Simulation summary

| crystal | symmetry | system | theory | remark | a_iso(⁷³Ge) [MHz] | ⁷³Ge axial hyperfine parameter b (defined by A∥ = a + 2b) [MHz] |
|---|---|---|---|---|---|---|
| diamond-cubic germanium | Fd3̄m | H–C defect pair (Hᵢ–C(Ge)), at the measured lattice, charge 0, spin 1/2, about C3v symmetry, nucleus: Ge with 4 Ge at 2.44 to 2.45 Å, 7.74 Å from the atom with the most spin, mean of 3 alike | r2SCAN on HSE06 geometries | the isotropic part lacks core polarization | -4.47 | -0.46 |
| rutile germanium(IV) oxide | P4₂/mnm | Ru substituting for Ge, charge 0, spin 1, about D2h symmetry, nucleus: Ge with 6 O at 1.86 to 1.92 Å, 2.91 Å from the atom with the most spin, mean of 2 alike | r2SCAN on HSE06 geometries | the isotropic part lacks core polarization | 4.70 | 0.09 |
| zinc-blende SiGe | F4̄3m | Au substituting for Si, an ordered alloy, charge +1, spin 1, about C1 symmetry, nucleus: Ge with 3 Si at 2.38 to 2.41 Å and 1 Au at 2.49 Å, 2.49 Å from the atom with the most spin | r2SCAN on HSE06 geometries | the ground state is unsure; the isotropic part lacks core polarization | -14.2 | -5.71 |